compound  symmetry  theory  total magnetic moment per atom [μB per atom]
trigonal MnPtI<sub>6</sub>  P312  r²SCAN+U  0.00
monoclinic antimony trifluoride  C2/c  r²SCAN+rVV10  0.00
CuNbS2  P63mc  HSE06  0.00
triclinic Ga<sub>2</sub>(NH<sub>2</sub>)Cl<sub>4</sub>  P1  r²SCAN+D4  0.00
rhombohedral Tl<sub>2</sub>SnO<sub>2</sub>  R-3m  rev-vdW-DF2  0.00
trigonal thallium(I) oxide  P-3m1  r²SCAN+rVV10  0.00
Pt3Pb2Te2  Pmmn  r²SCAN+rVV10  0.00
tetragonal AgCu<sub>2</sub>S<sub>2</sub>  P-42<sub>1</sub>m  PBEsol  0.00